Simulation summary

Calculations on the band of the umbrella of CH3 bonded to N (2 modes per cell) at the reacting site before the step (O)2Hf(NEtMe)2* + H2O → (O)2Hf(NEtMe)(OH)* + HNEtMe (earlier: Hf(NEtMe)4 binds at O-H and loses NEtMe as HNEtMe, then the grafted group loses NEtMe as HNEtMe to another O-H) on OH-terminated amorphous SiO2 (4.1 OH nm⁻²) (1.5 nm² cell) with rev-vdW-DF2 (remark: such values missed their lab check in r2SCAN+rVV10; one small patch, and a learned potential made the glass) yield a harmonic wavenumber (intensity-weighted mean) of 1398 cm-1. With r2SCAN, we obtain for a silicon-for-antimony substitution complexed with a tellurium-for-antimony substitution in GaSb (charge 0, Cs symmetry, local vibrational mode: the 3rd highest of 3) a harmonic wavenumber of 345 cm-1, a harmonic wavenumber (64-site cell, one k-point) of 343 cm-1 and a harmonic wavenumber (³⁰Si in place of ²⁸Si at the defect's Si) of 336 cm-1. With r2SCAN, we obtain for B on Ga's site next to In on Ga's site in wurtzite GaN (space group P63mc) (charge +1, C1 symmetry, local vibrational mode: the highest of 9) a harmonic wavenumber of 972 cm-1, a harmonic wavenumber (¹⁰B in place of ¹¹B at the defect's B) of 1004 cm-1 and a harmonic wavenumber (¹⁵N in place of ¹⁴N at an N 1.51 Å from the defect's B) of 966 cm-1. Calculations on a missing zinc atom complexed with interstitial hydrogen in ZnSe (charge -1, C3v symmetry, local vibrational mode: the highest of 2, mainly a stretch of Se-H) with PBEsol at r2SCAN's lattice yield a harmonic wavenumber (64-site cell, one k-point) of 2099 cm-1. Calculations on the band of the symmetric Ru-N stretch of N bonded to two C and two Ru (mixed with the motion of the slab's own bonds; one mode per cell) at the reacting site before the step NMe2* → NMe* + CH3* (earlier: NMe2 is adsorbed alone) on uncovered (0001) face of ruthenium (1.0 nm² cell) with rev-vdW-DF2 (remark: such values missed their lab check in r2SCAN+rVV10) yield a harmonic wavenumber of 308 cm-1. With r2SCAN+rVV10, we obtain for the band of the antisymmetric C-H stretch of CH2 bonded to C and Rh (one mode per cell) at the reacting site after the step ZnEt2 → ZnEt* + Et* on bare Rh(111) (1.0 nm² cell) (remark: such values missed their lab check in r2SCAN+rVV10; the product may have lower forms) a harmonic wavenumber of 3044 cm-1, an anharmonic wavenumber (Morse estimate) of 2909 cm-1 and a harmonic wavenumber with D in place of H of 2256 cm-1. Calculations on the band of the antisymmetric Hf-O stretch of OH bonded to two Hf (mixed with the Hf-F stretch of F bonded to Hf and W; one mode per cell) at the reacting site after the step O-H* + WF6 → O-WF5* + HF on hydroxylated m-HfO2(-111) (2.3 terminal OH and 2.3 μ-OH per nm²) (1.3 nm² cell) with r2SCAN+rVV10 (remark: such values missed their lab check in r2SCAN+rVV10; other bonds also changed, which the equation doesn't show; the product may have lower forms; less sure, as it couples to atoms that were held) yield a harmonic wavenumber of 426 cm-1 and a harmonic wavenumber with D in place of H of 421 cm-1. With r2SCAN+rVV10, we obtain for the band of the rock of NH2 bonded to Al and Hf (mixed with the antisymmetric Al-N stretch of NH bonded to three Al; one mode per cell) at the reacting site after the step N-H* + N-Hf(NH2)3* → (N)2Hf(NH2)2* + NH3 (earlier: HfCl4 binds at N-H and loses Cl as HCl, then NH3 replaces the grafted group's Cl with NH2, releasing HCl (three times)) on AlN(10-10) slab with a single H adsorbed on every top-layer N and a single NH2 on every top-layer Al (0.9 nm² cell) (remark: the product may have lower forms) a harmonic wavenumber of 662 cm-1. Calculations on Ga on Si's site next to Si on C's site in 4H-SiC (space group P63mc) (4H polytype, charge 0, Cs symmetry, local vibrational mode: the 2nd highest of 2, in a phonon gap) with r2SCAN (remark: its lab check passed, but had no case like this) yield a harmonic wavenumber of 663 cm-1, a harmonic wavenumber (³⁰Si in place of ²⁸Si at the defect's Si) of 653 cm-1 and a harmonic wavenumber (³⁰Si in place of ²⁸Si at a Si 2.15 Å from the defect's Si) of 657 cm-1. With rev-vdW-DF2, we obtain for the band of the bend of OH bonded to two Al (mixed with the Mo-O stretch of O bonded to Al and Mo; the 2nd highest in wavenumber of 4 such; one mode per cell) at the reacting site after the step O-H* + MoCl5 → O-MoCl4* + HCl on hydroxylated α-Al2O3(0001), with 15.3 bridging OH per nm² (1.4 nm² cell) (remark: such values missed their lab check in r2SCAN+rVV10; the product may have lower forms) a harmonic wavenumber of 902 cm-1. Calculations on the band of the bend of GeH bonded to three Ge (2 modes per cell) at the reacting site before the step Ge-H* + Hf(NEtMe)4 → Ge-NEtMe* + HfH(NEtMe)3 on H-terminated Ge(100)-(2×1) (one H per dimer atom) (1.3 nm² cell) with PBEsol yield a harmonic wavenumber (intensity-weighted mean) of 527 cm-1. Calculations on the band of the bend of GeH bonded to three Si (2 modes per cell) at the reacting site after the step O-H* + SiMe3(NMe2) → O-SiMe3* + HNMe2 on Si0.5Ge0.5(100) with OH on the Si atom and H on the Ge atom of every dimer, alternating sides along the row (1.2 nm² cell) with PBEsol (remark: one random arrangement of the alloy; the product may have lower forms) yield a harmonic wavenumber (intensity-weighted mean) of 539 cm-1. Calculations on a nitrogen-for-oxygen substitution complexed with a nitrogen-for-oxygen substitution in bixbyite Y2O3 (charge +3, C1 symmetry, local vibrational mode: the only one, mainly a stretch of N-N) with RPBE at r2SCAN's lattice (remark: its lab check passed, but had no case like this) yield a harmonic wavenumber of 1812 cm-1. Calculations on the band of the C-C stretch of CH bonded to two C and Ru (mixed with the bend of CH bonded to two C and Ru; the higher in wavenumber of 2 such; 2 modes per cell) at the reacting site after the step RuCp2 → Ru(C5H5)* + C5H5* on bare W(110) (1.1 nm² cell) with rev-vdW-DF2 (remark: such values missed their lab check in r2SCAN+rVV10; the product may have lower forms) yield a harmonic wavenumber (intensity-weighted mean) of 1338 cm-1. With HSE06 at r2SCAN's lattice, we obtain for a sodium-for-cadmium substitution complexed with interstitial hydrogen in CdTe (charge 0, C3v symmetry, local vibrational mode: the highest of 4, mainly a stretch of Te-H) a harmonic wavenumber (64-site cell, one k-point) of 2111 cm-1. Calculations on the band of the Hf-N stretch of N bonded to two C and Hf (mixed with the rock of CH3 bonded to C; rock of CH3 bonded to N; the higher in wavenumber of 2 such; 2 modes per cell) at the reacting site after the step N-H* + Hf(NEtMe)4 → N-Hf(NEtMe)3* + HNEtMe on Si(100)-(2×1) with 0.5 ML NH2 and 0.5 ML H (one of each on every dimer, NH2 all on one side of the row) (1.2 nm² cell) with r2SCAN+rVV10 (remark: the product may have lower forms) yield a harmonic wavenumber (intensity-weighted mean) of 564 cm-1 and a harmonic wavenumber with D in place of H of 488 cm-1. With r2SCAN, we obtain for a hafnium-for-lanthanum substitution complexed with a silicon-for-lanthanum substitution in hexagonal La2O3 (charge +2, at a 4-fold site of O, C1 but nearly Cs symmetry, local vibrational mode: the 4th highest of 4 found about its light atoms) (remark: its lab check passed, but had no case like this) a harmonic wavenumber of 773 cm-1 and a harmonic wavenumber (³⁰Si in place of ²⁸Si at the defect's Si) of 767 cm-1. With PBEsol, we obtain for the band of the antisymmetric Si-N stretch of NH bonded to two Si (one mode per cell) at the reacting site before the step Ru(chd)(CO)3 → Ru(chd)(CO)2* + CO (chd = 1,3-cyclohexadiene) on β-Si3N4(0001) with 6.0 NH2/nm² and 6.0 NH/nm² (1.5 nm² cell) (remark: such values missed their lab check in r2SCAN+rVV10; less sure, as it couples to atoms that were held) a harmonic wavenumber of 931 cm-1. With RPBE at r2SCAN's lattice, we obtain for a nitrogen-for-oxygen substitution in bixbyite In2O3 (charge +3, C1 symmetry, local vibrational mode: the only one, mainly a stretch of O-N) (remark: its lab check passed, but had no case like this) a harmonic wavenumber of 1304 cm-1. With PBEsol, we obtain for the band of the skeletal bend at CH bonded to two C, Ir and Pt (mixed with the skeletal bend at CH bonded to two C and Pt; the lower in wavenumber of 2 such; one mode per cell) at the reacting site after the step Pt(MeCp)Me3 → C9H15Pt* + H* (Pt(MeCp)Me3 dissociates at a C-H bond of the ring's methyl) on uncovered (111) face of iridium (1.0 nm² cell) (remark: such values missed their lab check in r2SCAN+rVV10; the product may have lower forms) a harmonic wavenumber of 455 cm-1. Calculations on the band of the antisymmetric deformation of CH3 bonded to Mg and Si (mixed with the antisymmetric deformation of CH3 bonded to N; antisymmetric deformation of CH3 bonded to Si; 3 modes per cell) at the reacting site after the step SiMe3(NMe2) → SiMe3* + NMe2* on bare MgO(100) (1.4 nm² cell) with HSE06-D3(BJ) (remark: such values missed their lab check in r2SCAN+rVV10; the product may have lower forms) yield a harmonic wavenumber (intensity-weighted mean) of 1456 cm-1. Calculations on the band of the symmetric stretch of H bonded to Mo and Si (mixed with the antisymmetric stretch of H bonded to Mo and Si; 2 modes per cell) at the reacting site before the step Cl* + SiH3* → SiH3Cl (earlier: SiH3Cl dissociates at its bond to Cl) on uncovered (110) face of molybdenum (1.1 nm² cell) with r2SCAN+rVV10 (remark: such values missed their lab check in r2SCAN+rVV10) yield a harmonic wavenumber (intensity-weighted mean) of 1529 cm-1 and a harmonic wavenumber with D in place of H of 1087 cm-1. Calculations on an oxygen-for-arsenic substitution complexed with interstitial hydrogen in GaAs (charge 0, C3v symmetry, local vibrational mode: the 3rd highest of 4, shared by the defect's O and H, 2-fold degenerate) with HSE06 at r2SCAN's lattice (remark: the cell may be too small) yield a harmonic wavenumber (64-site cell, one k-point) of 411 cm-1.